formula & space group & method & result & observed \\
\hline
Ag$_{2}$ZnSiSe$_{4}$ & I222, orthorhombic & HSE & calculated VBM–CBM gap 1.6 eV & - \\
Tm$_{2}$TeO$_{6}$ & P321, trigonal & r²SCAN & shear elastic modulus 58 GPa; Young's modulus of elasticity 153 GPa & - \\
PrGaO$_{3}$ & R$\bar{3}$c, rhombohedral & HSE & density ρ 7.41 g/cm³; ΔE vs. competing phases 24 meV/atom & PrGaO3 (perovskite, Pnma): density = 7.399 g/cm³ (from unit-cell volume) \\
PtCu$_{6}$Ga & Fm$\bar{3}$m, cubic & r²SCAN & K$_{0}$ 168 GPa & - \\